Relaxed structures from a DFT study of the reaction O-WF5* + H2S → O-WF4(SH)* + HF (co-reactant's ligand exchange; following O-H* + WF6 → O-WF5* + HF; the grafted W is bonded to one O of the surface) on α-cristobalite SiO2(101) with 4.9 single silanols per nm²

They can include metastable forms, forms that only their symmetry keeps from distorting, and reference structures, such as a clean host or a free molecule. Many lattices were held, and may come from another functional. Learned potentials proposed many of the starting structures, and made any amorphous part.

A slab (5 F, 17 H, 64 O, 1 S, 32 Si and 1 W atoms), relaxed in r2SCAN+rVV10 with the first 40 atoms held:
120
Lattice="12.8567 0 0 -2.0524 12.6918 0 0 0 25" pbc="T T F"
H 7.08 2.814 6
H 3.353 5.987 6
H -0.375 9.16 6
H 8.755 12.333 6
H 1.73 0.184 6.474
H 10.859 3.357 6.474
H 7.132 6.53 6.474
H 3.405 9.703 6.474
O 5.86 1.102 7.332
O 2.133 4.275 7.332
O 11.262 7.448 7.332
O 7.535 10.621 7.332
Si 6.589 2.542 7.355
Si 2.862 5.715 7.355
Si -0.866 8.888 7.355
Si 8.264 12.061 7.355
Si 2.254 0.294 7.843
O 9.266 0.518 7.774
Si 11.383 3.467 7.843
O 5.539 3.691 7.774
Si 7.656 6.64 7.843
O 1.812 6.864 7.774
Si 3.929 9.813 7.843
O 10.942 10.037 7.774
O 0 2.816 7.898
O 9.129 5.989 7.898
O 5.402 9.162 7.898
O 1.675 12.335 7.898
Si 5.232 0.017 8.345
O 2.383 1.84 8.29
Si 1.505 3.19 8.345
O 11.512 5.013 8.29
Si 10.634 6.363 8.345
O 7.785 8.186 8.29
Si 6.907 9.536 8.345
O 4.058 11.358 8.29
O 7.806 2.577 8.414
O 4.078 5.75 8.414
O 0.351 8.923 8.414
O 9.48 12.096 8.414
Si 9.11 1.722 8.847
Si 10.772 11.236 8.849
O 10.41 2.678 8.864
Si 5.379 4.892 8.852
O 6.679 5.85 8.864
Si 1.65 8.064 8.855
O 2.952 9.023 8.867
O -0.772 12.182 8.87
O 5.247 0.617 9.847
O 1.552 3.816 9.833
O 10.685 7.022 9.812
O 6.903 10.178 9.83
O 8.941 1.151 10.346
O 5.203 4.306 10.346
O 10.487 10.656 10.326
O 1.47 7.485 10.354
O 0.187 2.087 11.245
O 9.243 5.321 11.177
Si 10.021 6.739 11.248
Si 4.615 0.392 11.312
Si 0.92 3.531 11.288
O 5.49 8.524 11.295
Si 6.293 9.929 11.3
O 1.786 11.667 11.362
O -0.132 4.709 11.635
O 8.985 7.924 11.596
O 3.618 1.608 11.662
O 5.289 11.136 11.698
Si 11.06 10.786 11.832
Si 9.485 1.38 11.856
Si 5.723 4.518 11.868
Si 1.949 7.66 11.892
O -0.332 10.11 11.859
O 10.939 0.727 12.073
O 7.198 3.9 12.079
O 3.43 7.059 12.121
O 9.611 2.942 12.234
O 5.836 6.087 12.233
Si 8.738 4.297 12.335
O 2.044 9.219 12.317
O -1.619 12.336 12.258
O 5.799 0.422 12.421
Si 12.493 1.045 12.366
O 2.075 3.57 12.423
O 11.184 6.734 12.37
Si 4.971 7.441 12.389
O 7.483 9.94 12.389
Si 1.136 10.56 12.353
O 8.427 0.632 12.82
Si 3.419 2.75 12.803
O 4.691 3.745 12.839
Si -0.367 5.859 12.753
O 0.916 6.843 12.833
Si 8.771 9.035 12.757
O 10.067 10.001 12.84
Si 5.115 12.334 12.76
O -0.168 1.71 13.838
O 8.942 5.015 13.784
O 5.142 8.057 13.89
O 1.003 11.101 13.87
H 9.826 4.933 14.173
O -0.744 5.181 14.183
H 6.05 8.166 14.211
O 8.398 8.301 14.159
H 0.69 1.582 14.261
O 3.129 2.088 14.254
H 8.718 7.4 14.29
O 4.968 11.728 14.279
H 1.579 11.782 14.252
H -0.309 4.355 14.421
H 3.845 1.644 14.728
H 3.93 9.17 15.155
H 2.128 9.991 15.153
F 6.455 1.301 15.439
F 2.651 12.501 15.366
S 3.138 9.824 16.038
W 4.483 12.202 16.005
F 5.519 10.74 16.585
F 8.049 0.295 16.735
F 3.633 12.34 17.643

A slab (5 F, 17 H, 64 O, 1 S, 32 Si and 1 W atoms), relaxed in r2SCAN+rVV10 with the first 40 atoms held:
120
Lattice="12.8567 0 0 -2.0524 12.6918 0 0 0 25" pbc="T T F"
H 7.08 2.814 6
H 3.353 5.987 6
H -0.375 9.16 6
H 8.755 12.333 6
H 1.73 0.184 6.474
H 10.859 3.357 6.474
H 7.132 6.53 6.474
H 3.405 9.703 6.474
O 5.86 1.102 7.332
O 2.133 4.275 7.332
O 11.262 7.448 7.332
O 7.535 10.621 7.332
Si 6.589 2.542 7.355
Si 2.862 5.715 7.355
Si -0.866 8.888 7.355
Si 8.264 12.061 7.355
Si 2.254 0.294 7.843
O 9.266 0.518 7.774
Si 11.383 3.467 7.843
O 5.539 3.691 7.774
Si 7.656 6.64 7.843
O 1.812 6.864 7.774
Si 3.929 9.813 7.843
O 10.942 10.037 7.774
O 0 2.816 7.898
O 9.129 5.989 7.898
O 5.402 9.162 7.898
O 1.675 12.335 7.898
Si 5.232 0.017 8.345
O 2.383 1.84 8.29
Si 1.505 3.19 8.345
O 11.512 5.013 8.29
Si 10.634 6.363 8.345
O 7.785 8.186 8.29
Si 6.907 9.536 8.345
O 4.058 11.358 8.29
O 7.806 2.577 8.414
O 4.078 5.75 8.414
O 0.351 8.923 8.414
O 9.48 12.096 8.414
Si 1.649 8.062 8.849
Si 9.111 1.722 8.851
O 10.409 2.68 8.864
Si 5.378 4.889 8.853
O 6.677 5.85 8.864
O 2.95 9.023 8.868
Si 10.779 11.238 8.852
O -0.77 12.189 8.867
O 5.209 0.62 9.85
O 1.526 3.88 9.794
O 10.689 7.023 9.811
O 6.893 10.173 9.836
O 5.204 4.275 10.336
O 1.448 7.458 10.333
O 10.571 10.669 10.349
O 8.961 1.151 10.356
O 0.215 2.141 11.23
Si 0.895 3.611 11.246
O 9.209 5.372 11.195
Si 10.01 6.778 11.246
Si 4.621 0.451 11.344
O 5.464 8.559 11.329
Si 6.29 9.95 11.317
O 1.786 11.725 11.454
O -0.19 4.757 11.593
O 9.004 7.995 11.564
O 3.616 1.657 11.713
O 5.304 11.173 11.719
Si 9.506 1.407 11.864
Si 5.724 4.516 11.855
Si 1.957 7.62 11.858
Si 11.096 10.849 11.871
O -0.292 10.189 12.027
O 10.971 0.786 12.104
O 7.194 3.892 12.085
O 5.865 6.096 12.147
O 3.43 6.998 12.056
O 9.617 2.978 12.209
O 2.091 9.188 12.246
O 2.092 3.739 12.316
Si 8.729 4.32 12.337
O -1.591 12.405 12.267
O 5.848 0.5 12.4
Si 12.526 1.121 12.377
O 11.165 6.78 12.381
Si 4.96 7.412 12.36
O 7.481 9.957 12.406
Si 1.233 10.541 12.397
Si -0.392 5.887 12.741
O 8.462 0.656 12.844
Si 3.361 2.856 12.79
O 0.908 6.853 12.821
Si 8.793 9.076 12.756
O 10.067 10.073 12.845
Si 5.131 12.38 12.777
O 4.682 3.791 12.854
O -0.1 1.814 13.827
O 8.933 5.013 13.796
O 5.076 7.929 13.895
O 1.395 11.017 13.965
H 0.819 1.856 14.144
O 2.876 2.297 14.224
H 9.819 4.932 14.178
O -0.761 5.19 14.163
H 5.954 8.165 14.227
O 8.478 8.315 14.151
H 8.794 7.41 14.261
O 4.918 11.774 14.286
H -0.329 4.358 14.39
H 1.836 10.385 14.569
H 1.86 12.281 14.636
H 3.433 1.639 14.691
F 4.272 0.338 15.141
H 3.991 8.802 15.341
F 6.317 9.863 15.372
W 5.279 11.252 16.03
F 6.588 12.585 16.02
S 3.437 9.732 16.156
F 4.116 12.358 16.916
F 6.013 10.783 17.667

A slab (5 F, 17 H, 64 O, 1 S, 32 Si and 1 W atoms), relaxed in r2SCAN+rVV10 with the first 40 atoms held:
120
Lattice="12.8567 0 0 -2.0524 12.6918 0 0 0 25" pbc="T T F"
H 7.08 2.814 6
H 3.353 5.987 6
H -0.375 9.16 6
H 8.755 12.333 6
H 1.73 0.184 6.474
H 10.859 3.357 6.474
H 7.132 6.53 6.474
H 3.405 9.703 6.474
O 5.86 1.102 7.332
O 2.133 4.275 7.332
O 11.262 7.448 7.332
O 7.535 10.621 7.332
Si 6.589 2.542 7.355
Si 2.862 5.715 7.355
Si -0.866 8.888 7.355
Si 8.264 12.061 7.355
Si 2.254 0.294 7.843
O 9.266 0.518 7.774
Si 11.383 3.467 7.843
O 5.539 3.691 7.774
Si 7.656 6.64 7.843
O 1.812 6.864 7.774
Si 3.929 9.813 7.843
O 10.942 10.037 7.774
O 0 2.816 7.898
O 9.129 5.989 7.898
O 5.402 9.162 7.898
O 1.675 12.335 7.898
Si 5.232 0.017 8.345
O 2.383 1.84 8.29
Si 1.505 3.19 8.345
O 11.512 5.013 8.29
Si 10.634 6.363 8.345
O 7.785 8.186 8.29
Si 6.907 9.536 8.345
O 4.058 11.358 8.29
O 7.806 2.577 8.414
O 4.078 5.75 8.414
O 0.351 8.923 8.414
O 9.48 12.096 8.414
Si 10.775 11.237 8.848
Si 9.109 1.722 8.85
O 10.41 2.677 8.865
Si 5.378 4.892 8.855
O 6.68 5.848 8.865
Si 1.649 8.065 8.856
O 2.955 9.019 8.867
O -0.772 12.186 8.869
O 5.26 0.644 9.832
O 1.544 3.831 9.823
O 10.677 7.014 9.818
O 6.913 10.161 9.836
O 10.513 10.66 10.333
O 8.944 1.158 10.357
O 5.192 4.308 10.351
O 1.441 7.5 10.356
O 0.145 2.12 11.231
O 9.214 5.333 11.196
Si 4.602 0.39 11.281
Si 0.893 3.557 11.269
Si 10.001 6.748 11.251
O 5.493 8.506 11.306
Si 6.289 9.912 11.302
O 1.791 11.655 11.263
O 3.583 1.591 11.626
O -0.15 4.744 11.607
O 8.977 7.946 11.59
O 5.282 11.131 11.661
Si 11.064 10.825 11.844
Si 9.454 1.389 11.879
Si 5.68 4.512 11.885
Si 1.93 7.683 11.891
O -0.326 10.167 11.943
O 10.914 0.76 12.131
O 7.162 3.909 12.11
O 3.401 7.061 12.089
O 9.562 2.951 12.265
O 5.784 6.074 12.27
O 2.027 9.237 12.324
Si 1.178 10.614 12.346
O -1.645 12.378 12.259
O 5.78 0.424 12.399
Si 12.474 1.09 12.376
O 2.053 3.595 12.395
Si 8.7 4.314 12.354
O 11.159 6.751 12.382
Si 4.935 7.443 12.409
O 7.471 9.942 12.405
Si -0.386 5.874 12.745
Si 5.083 12.316 12.731
O 8.393 0.618 12.829
Si 3.366 2.724 12.769
O 4.65 3.705 12.838
O 0.886 6.875 12.84
Si 8.772 9.049 12.761
O 10.062 10.032 12.844
O -0.138 1.773 13.833
O 8.911 5.04 13.8
O 1.261 11.386 13.767
O 5.046 8.07 13.895
H 0.77 1.731 14.17
O 3.003 2.032 14.194
H 9.802 4.975 14.175
O -0.746 5.171 14.167
O 8.484 8.318 14.18
O 4.885 11.651 14.22
H 8.694 7.378 14.253
H 5.914 8.197 14.295
H -0.363 4.305 14.351
H 3.501 1.254 14.475
H 0.916 10.875 14.524
H -1.289 9.159 14.654
H 0.405 8.233 14.854
F 3.171 10.005 15.488
S -0.303 9.124 15.567
F 3.066 12.598 15.843
W 4.398 11.303 15.96
F 5.693 9.998 16.137
F 5.586 12.567 16.593
F 3.887 11.045 17.721

A slab (5 F, 17 H, 64 O, 1 S, 32 Si and 1 W atoms), relaxed in r2SCAN+rVV10 with the first 40 atoms held:
120
Lattice="12.8567 0 0 -2.0524 12.6918 0 0 0 25" pbc="T T F"
H 7.08 2.814 6
H 3.353 5.987 6
H -0.375 9.16 6
H 8.755 12.333 6
H 1.73 0.184 6.474
H 10.859 3.357 6.474
H 7.132 6.53 6.474
H 3.405 9.703 6.474
O 5.86 1.102 7.332
O 2.133 4.275 7.332
O 11.262 7.448 7.332
O 7.535 10.621 7.332
Si 6.589 2.542 7.355
Si 2.862 5.715 7.355
Si -0.866 8.888 7.355
Si 8.264 12.061 7.355
Si 2.254 0.294 7.843
O 9.266 0.518 7.774
Si 11.383 3.467 7.843
O 5.539 3.691 7.774
Si 7.656 6.64 7.843
O 1.812 6.864 7.774
Si 3.929 9.813 7.843
O 10.942 10.037 7.774
O 0 2.816 7.898
O 9.129 5.989 7.898
O 5.402 9.162 7.898
O 1.675 12.335 7.898
Si 5.232 0.017 8.345
O 2.383 1.84 8.29
Si 1.505 3.19 8.345
O 11.512 5.013 8.29
Si 10.634 6.363 8.345
O 7.785 8.186 8.29
Si 6.907 9.536 8.345
O 4.058 11.358 8.29
O 7.806 2.577 8.414
O 4.078 5.75 8.414
O 0.351 8.923 8.414
O 9.48 12.096 8.414
Si 9.108 1.721 8.85
Si 1.651 8.068 8.848
Si 10.775 11.235 8.848
O 10.41 2.675 8.866
Si 5.379 4.892 8.854
O 6.681 5.849 8.866
O 2.956 9.021 8.868
O -0.773 12.186 8.869
O 5.269 0.643 9.833
O 1.501 3.823 9.835
O 10.689 7.018 9.814
O 6.932 10.169 9.833
O 1.454 7.495 10.345
O 10.527 10.634 10.326
O 8.928 1.146 10.35
O 5.192 4.311 10.35
O 9.297 5.289 11.201
Si 4.628 0.382 11.288
O 0.199 2.095 11.311
Si 0.918 3.544 11.316
Si 10.048 6.722 11.256
O 5.569 8.469 11.288
Si 6.334 9.89 11.302
O 1.809 11.651 11.263
O 8.991 7.888 11.612
O 3.618 1.578 11.653
O -0.136 4.704 11.724
O 5.304 11.082 11.683
Si 11.098 10.785 11.831
Si 9.481 1.339 11.861
Si 5.724 4.491 11.872
Si 1.992 7.683 11.859
O -0.288 10.124 11.92
O 10.937 0.684 12.049
O 7.21 3.88 12.043
O 3.461 7.049 12.027
O -1.61 12.333 12.246
O 9.6 2.895 12.271
Si 8.746 4.263 12.334
O 5.84 6.048 12.281
O 2.091 9.234 12.301
Si 1.208 10.591 12.33
O 5.816 0.394 12.395
Si 12.479 1.028 12.395
O 2.126 3.609 12.387
O 11.223 6.761 12.366
Si 4.989 7.418 12.386
O 7.521 9.922 12.4
Si 5.112 12.281 12.735
O 8.432 0.568 12.827
Si 3.416 2.723 12.787
O 4.719 3.683 12.844
Si -0.322 5.904 12.791
O 0.963 6.891 12.828
Si 8.81 9.013 12.765
O 10.115 9.975 12.836
O 8.923 4.983 13.79
O 1.276 11.347 13.762
O 12.588 1.616 13.895
O 5.058 8.057 13.87
O 3.06 2.061 14.223
H 9.764 4.812 14.236
H 8.69 7.343 14.242
O 8.526 8.294 14.193
O 4.903 11.63 14.232
H 0.609 1.801 14.252
O -0.589 5.268 14.261
H 5.912 8.184 14.298
H -1.131 8.891 14.446
H 3.55 1.283 14.515
H 0.971 10.842 14.532
H 0.688 8.259 14.662
H -0.472 5.86 15.014
S -0.255 8.784 15.462
F 3.172 9.978 15.481
F 3.076 12.564 15.858
W 4.407 11.269 15.964
F 5.693 9.952 16.135
F 5.596 12.521 16.618
F 3.887 10.993 17.721

A slab (5 F, 17 H, 64 O, 1 S, 32 Si and 1 W atoms), relaxed in r2SCAN+rVV10 with the first 40 atoms held:
120
Lattice="12.8567 0 0 -2.0524 12.6918 0 0 0 25" pbc="T T F"
H 7.08 2.814 6
H 3.353 5.987 6
H -0.375 9.16 6
H 8.755 12.333 6
H 1.73 0.184 6.474
H 10.859 3.357 6.474
H 7.132 6.53 6.474
H 3.405 9.703 6.474
O 5.86 1.102 7.332
O 2.133 4.275 7.332
O 11.262 7.448 7.332
O 7.535 10.621 7.332
Si 6.589 2.542 7.355
Si 2.862 5.715 7.355
Si -0.866 8.888 7.355
Si 8.264 12.061 7.355
Si 2.254 0.294 7.843
O 9.266 0.518 7.774
Si 11.383 3.467 7.843
O 5.539 3.691 7.774
Si 7.656 6.64 7.843
O 1.812 6.864 7.774
Si 3.929 9.813 7.843
O 10.942 10.037 7.774
O 0 2.816 7.898
O 9.129 5.989 7.898
O 5.402 9.162 7.898
O 1.675 12.335 7.898
Si 5.232 0.017 8.345
O 2.383 1.84 8.29
Si 1.505 3.19 8.345
O 11.512 5.013 8.29
Si 10.634 6.363 8.345
O 7.785 8.186 8.29
Si 6.907 9.536 8.345
O 4.058 11.358 8.29
O 7.806 2.577 8.414
O 4.078 5.75 8.414
O 0.351 8.923 8.414
O 9.48 12.096 8.414
Si 9.103 1.722 8.844
O 10.411 2.67 8.868
Si 5.38 4.892 8.853
O 6.681 5.85 8.864
Si 1.649 8.065 8.856
O 2.955 9.019 8.867
Si 10.776 11.239 8.852
O -0.772 12.188 8.87
O 5.262 0.646 9.832
O 1.551 3.799 9.839
O 10.685 7.013 9.818
O 6.93 10.165 9.833
O 8.875 1.152 10.337
O 5.21 4.307 10.348
O 10.533 10.679 10.349
O 1.442 7.497 10.355
O 9.283 5.286 11.196
Si 4.618 0.389 11.286
O 0.161 2.119 11.303
Si 0.937 3.543 11.308
Si 10.032 6.72 11.257
O 5.518 8.484 11.277
Si 6.307 9.893 11.294
O 1.805 11.654 11.266
O -0.101 4.74 11.632
O 8.983 7.894 11.609
O 3.605 1.584 11.652
O 5.289 11.099 11.658
Si 9.443 1.34 11.838
Si 5.717 4.508 11.876
Si 1.954 7.679 11.883
Si 11.071 10.818 11.867
O 10.899 0.666 11.961
O -0.308 10.184 11.972
O 7.2 3.9 12.087
O 3.426 7.051 12.058
O 9.588 2.891 12.259
Si 8.745 4.269 12.346
O 5.824 6.071 12.262
O 2.051 9.233 12.313
O -1.674 12.361 12.347
O 5.806 0.407 12.394
Si 12.414 1.061 12.365
O 2.099 3.58 12.428
O 11.196 6.745 12.382
Si 4.96 7.43 12.386
O 7.487 9.912 12.4
Si 1.207 10.612 12.355
Si 5.095 12.283 12.727
O 8.418 0.569 12.828
Si 3.42 2.715 12.809
O 4.692 3.715 12.832
Si -0.347 5.876 12.757
Si 8.782 9.012 12.765
O 10.077 9.988 12.845
O 0.922 6.88 12.85
O 12.505 1.803 13.812
O 8.958 4.984 13.797
O 1.327 11.37 13.783
O 5.051 8.072 13.867
H 9.856 4.938 14.159
O -0.708 5.184 14.186
O 8.488 8.298 14.191
O 4.894 11.61 14.212
O 3.182 2.046 14.257
H 8.696 7.359 14.273
H 5.912 8.195 14.285
H 3.554 1.176 14.436
H -0.279 4.344 14.389
H 0.991 10.854 14.54
H 12.513 1.265 14.608
H -1.182 9.062 14.624
H 0.533 8.202 14.906
S -0.229 9.086 15.571
F 3.242 10.003 15.617
W 4.53 11.277 15.983
F 3.213 12.585 15.97
F 5.802 9.936 16.068
F 5.803 12.515 16.498
F 4.174 11.042 17.785

A slab (5 F, 17 H, 64 O, 1 S, 32 Si and 1 W atoms), relaxed in r2SCAN+rVV10 with the first 40 atoms held:
120
Lattice="12.8567 0 0 -2.0524 12.6918 0 0 0 25" pbc="T T F"
H 7.08 2.814 6
H 3.353 5.987 6
H -0.375 9.16 6
H 8.755 12.333 6
H 1.73 0.184 6.474
H 10.859 3.357 6.474
H 7.132 6.53 6.474
H 3.405 9.703 6.474
O 5.86 1.102 7.332
O 2.133 4.275 7.332
O 11.262 7.448 7.332
O 7.535 10.621 7.332
Si 6.589 2.542 7.355
Si 2.862 5.715 7.355
Si -0.866 8.888 7.355
Si 8.264 12.061 7.355
Si 2.254 0.294 7.843
O 9.266 0.518 7.774
Si 11.383 3.467 7.843
O 5.539 3.691 7.774
Si 7.656 6.64 7.843
O 1.812 6.864 7.774
Si 3.929 9.813 7.843
O 10.942 10.037 7.774
O 0 2.816 7.898
O 9.129 5.989 7.898
O 5.402 9.162 7.898
O 1.675 12.335 7.898
Si 5.232 0.017 8.345
O 2.383 1.84 8.29
Si 1.505 3.19 8.345
O 11.512 5.013 8.29
Si 10.634 6.363 8.345
O 7.785 8.186 8.29
Si 6.907 9.536 8.345
O 4.058 11.358 8.29
O 7.806 2.577 8.414
O 4.078 5.75 8.414
O 0.351 8.923 8.414
O 9.48 12.096 8.414
Si 9.109 1.721 8.848
Si 10.777 11.239 8.849
O 10.409 2.677 8.866
Si 5.376 4.891 8.852
O 6.68 5.846 8.868
Si 1.649 8.065 8.851
O 2.955 9.019 8.87
O -0.771 12.189 8.867
O 5.269 0.642 9.835
O 1.565 3.837 9.82
O 10.652 6.998 9.83
O 6.923 10.167 9.832
O 8.944 1.136 10.346
O 5.168 4.299 10.341
O 1.435 7.488 10.345
O 10.543 10.667 10.338
O 0.184 2.106 11.205
Si 4.639 0.365 11.291
Si 0.925 3.544 11.266
O 9.253 5.34 11.296
Si 10.04 6.755 11.304
O 5.574 8.474 11.311
Si 6.342 9.895 11.31
O 1.842 11.624 11.267
O -0.124 4.715 11.623
O 3.611 1.549 11.664
O 9.038 7.958 11.685
O 5.3 11.083 11.686
Si -1.729 10.833 11.838
Si 9.494 1.361 11.853
Si 5.709 4.472 11.858
Si 1.979 7.637 11.861
O -0.264 10.163 11.911
O 7.18 3.831 12.009
O 3.457 7.005 11.993
O 10.958 0.725 12.068
O 9.597 2.92 12.239
O -1.565 12.39 12.245
Si 12.508 1.075 12.345
O 5.823 6.025 12.277
O 2.093 9.186 12.315
Si 1.241 10.56 12.335
O 5.831 0.406 12.396
O 2.09 3.57 12.392
Si 8.696 4.26 12.371
O 11.244 6.747 12.387
Si 4.981 7.403 12.372
O 7.53 9.959 12.394
Si 5.133 12.296 12.722
O 8.452 0.579 12.82
Si 3.398 2.703 12.782
O 4.688 3.682 12.842
Si -0.325 5.85 12.763
O 0.979 6.817 12.841
Si 8.843 9.106 12.822
O 10.135 10.074 12.855
O -0.156 1.777 13.803
O 5.146 8.083 13.834
O 1.327 11.282 13.784
O 8.727 4.854 13.874
H 0.723 1.697 14.201
O 3.05 2.067 14.234
O -0.613 5.156 14.201
O 4.938 11.668 14.241
H -0.415 4.215 14.289
H 9.569 5.126 14.255
O 8.661 8.494 14.303
H 7.78 8.182 14.538
H 1.597 10.754 14.542
H 3.615 1.372 14.594
H 4.683 7.612 14.555
H 2.392 6.043 14.681
H 4.015 5.004 14.91
S 3.376 5.966 15.595
F 3.159 10.215 15.633
F 5.174 0.127 15.709
W 4.442 11.527 15.996
F 5.647 10.185 16.354
F 7.705 0.126 16.501
F 3.866 11.497 17.757

A slab (5 F, 15 H, 64 O, 32 Si and 1 W atoms), relaxed in r2SCAN+rVV10 with the first 40 atoms held:
117
Lattice="12.8567 0 0 -2.0524 12.6918 0 0 0 25" pbc="T T F"
H 7.08 2.814 6
H 3.353 5.987 6
H -0.375 9.16 6
H 8.755 12.333 6
H 1.73 0.184 6.474
H 10.859 3.357 6.474
H 7.132 6.53 6.474
H 3.405 9.703 6.474
O 5.86 1.102 7.332
O 2.133 4.275 7.332
O 11.262 7.448 7.332
O 7.535 10.621 7.332
Si 6.589 2.542 7.355
Si 2.862 5.715 7.355
Si -0.866 8.888 7.355
Si 8.264 12.061 7.355
Si 2.254 0.294 7.843
O 9.266 0.518 7.774
Si 11.383 3.467 7.843
O 5.539 3.691 7.774
Si 7.656 6.64 7.843
O 1.812 6.864 7.774
Si 3.929 9.813 7.843
O 10.942 10.037 7.774
O 0 2.816 7.898
O 9.129 5.989 7.898
O 5.402 9.162 7.898
O 1.675 12.335 7.898
Si 5.232 0.017 8.345
O 2.383 1.84 8.29
Si 1.505 3.19 8.345
O 11.512 5.013 8.29
Si 10.634 6.363 8.345
O 7.785 8.186 8.29
Si 6.907 9.536 8.345
O 4.058 11.358 8.29
O 7.806 2.577 8.414
O 4.078 5.75 8.414
O 0.351 8.923 8.414
O 9.48 12.096 8.414
Si 9.11 1.722 8.847
O 10.41 2.678 8.866
Si 5.379 4.892 8.855
O 6.68 5.849 8.865
Si 1.65 8.065 8.855
O 2.954 9.021 8.867
Si 10.776 11.237 8.85
O -0.773 12.188 8.868
O 5.248 0.634 9.839
O 1.542 3.83 9.825
O 10.669 7.017 9.817
O 6.913 10.169 9.832
O 8.941 1.147 10.349
O 10.528 10.659 10.336
O 5.199 4.309 10.351
O 1.449 7.489 10.351
O 0.143 2.123 11.237
O 9.211 5.341 11.204
Si 4.586 0.393 11.289
Si 0.89 3.561 11.272
Si 9.999 6.755 11.255
O 5.49 8.507 11.289
Si 6.284 9.913 11.293
O 1.749 11.672 11.283
O 3.588 1.607 11.641
O -0.154 4.746 11.611
O 8.978 7.954 11.602
O 5.269 11.128 11.653
Si 9.461 1.383 11.865
Si 5.693 4.517 11.883
Si 1.94 7.667 11.886
Si 11.066 10.825 11.854
O -0.325 10.165 11.971
O 10.917 0.746 12.117
O 7.17 3.903 12.113
O 3.414 7.05 12.088
O 9.573 2.945 12.24
O 5.806 6.081 12.26
O 2.049 9.227 12.301
O -1.631 12.382 12.255
O 5.772 0.415 12.404
Si 12.474 1.085 12.374
O 2.05 3.601 12.4
Si 8.71 4.307 12.354
O 11.162 6.755 12.38
Si 4.947 7.443 12.398
O 7.458 9.952 12.4
Si 1.185 10.59 12.356
Si -0.384 5.882 12.746
Si 5.085 12.32 12.712
O 8.393 0.619 12.816
Si 3.372 2.747 12.778
O 4.657 3.726 12.839
O 0.897 6.866 12.832
Si 8.763 9.066 12.764
O 10.044 10.052 12.841
O -0.158 1.76 13.838
O 8.932 5.001 13.812
O 1.297 11.3 13.809
O 5.071 8.08 13.881
H 0.739 1.694 14.2
O 3.019 2.076 14.214
H 9.835 4.954 14.16
O -0.757 5.179 14.167
O 8.423 8.347 14.178
O 4.909 11.663 14.217
H 8.73 7.442 14.31
H 5.952 8.186 14.263
H -0.338 4.337 14.377
H 3.596 1.391 14.571
H 1.585 10.763 14.555
F 3.134 10.246 15.664
F 5.231 0.142 15.775
W 4.472 11.504 15.989
F 5.661 10.126 16.26
F 7.785 0.069 16.46
F 3.989 11.451 17.776

A slab (4 F, 16 H, 64 O, 1 S, 32 Si and 1 W atoms), relaxed in r2SCAN+rVV10 with the first 40 atoms held:
118
Lattice="12.8567 0 0 -2.0524 12.6918 0 0 0 25" pbc="T T F"
H 7.08 2.814 6
H 3.353 5.987 6
H -0.375 9.16 6
H 8.755 12.333 6
H 1.73 0.184 6.474
H 10.859 3.357 6.474
H 7.132 6.53 6.474
H 3.405 9.703 6.474
O 5.86 1.102 7.332
O 2.133 4.275 7.332
O 11.262 7.448 7.332
O 7.535 10.621 7.332
Si 6.589 2.542 7.355
Si 2.862 5.715 7.355
Si -0.866 8.888 7.355
Si 8.264 12.061 7.355
Si 2.254 0.294 7.843
O 9.266 0.518 7.774
Si 11.383 3.467 7.843
O 5.539 3.691 7.774
Si 7.656 6.64 7.843
O 1.812 6.864 7.774
Si 3.929 9.813 7.843
O 10.942 10.037 7.774
O 0 2.816 7.898
O 9.129 5.989 7.898
O 5.402 9.162 7.898
O 1.675 12.335 7.898
Si 5.232 0.017 8.345
O 2.383 1.84 8.29
Si 1.505 3.19 8.345
O 11.512 5.013 8.29
Si 10.634 6.363 8.345
O 7.785 8.186 8.29
Si 6.907 9.536 8.345
O 4.058 11.358 8.29
O 7.806 2.577 8.414
O 4.078 5.75 8.414
O 0.351 8.923 8.414
O 9.48 12.096 8.414
Si 9.11 1.723 8.847
O 10.41 2.677 8.867
Si 5.379 4.892 8.855
O 6.68 5.849 8.864
Si 1.649 8.065 8.855
O 2.954 9.02 8.867
Si 10.776 11.236 8.851
O -0.774 12.189 8.868
O 5.244 0.642 9.835
O 1.542 3.83 9.825
O 10.67 7.019 9.816
O 6.917 10.166 9.833
O 10.53 10.657 10.335
O 8.943 1.15 10.352
O 5.204 4.311 10.353
O 1.441 7.494 10.351
O 0.144 2.126 11.241
O 9.213 5.343 11.202
Si 4.585 0.395 11.286
Si 0.894 3.563 11.274
Si 10.001 6.759 11.254
O 5.498 8.508 11.299
Si 6.293 9.913 11.296
O 1.766 11.665 11.28
O 3.583 1.603 11.645
O -0.152 4.747 11.613
O 8.978 7.956 11.601
O 5.281 11.134 11.649
Si 9.47 1.39 11.864
Si 5.694 4.519 11.886
Si 1.94 7.669 11.885
Si 11.077 10.822 11.851
O -0.313 10.167 11.963
O 10.922 0.751 12.127
O 7.172 3.908 12.118
O 3.413 7.043 12.064
O 9.574 2.949 12.248
O -1.626 12.381 12.248
O 5.805 6.082 12.269
O 2.058 9.226 12.306
O 5.786 0.434 12.384
Si 12.484 1.083 12.376
O 2.052 3.6 12.402
Si 8.713 4.315 12.356
O 11.163 6.758 12.378
Si 4.939 7.442 12.399
O 7.468 9.958 12.403
Si 1.195 10.591 12.363
Si -0.382 5.886 12.746
Si 5.088 12.328 12.699
O 8.407 0.621 12.828
Si 3.372 2.744 12.785
O 4.66 3.721 12.839
O 0.9 6.867 12.833
Si 8.772 9.067 12.766
O 10.054 10.051 12.84
O -0.149 1.749 13.844
O 8.939 5.01 13.812
O 1.288 11.315 13.803
O 5.026 8.078 13.883
H 9.848 4.979 14.15
H 0.749 1.688 14.203
O 3.022 2.08 14.222
O -0.762 5.185 14.166
O 8.44 8.347 14.18
O 4.901 11.679 14.209
H 8.729 7.435 14.304
H 5.889 8.206 14.293
H -0.327 4.354 14.388
H 3.623 1.425 14.603
H 1.639 10.851 14.575
H 8.736 0.59 15.189
F 5.17 0.317 15.578
F 2.919 10.536 15.884
W 4.419 11.707 15.973
F 5.355 10.156 16.34
S 8.217 0.517 16.429
F 4.097 12.009 17.772
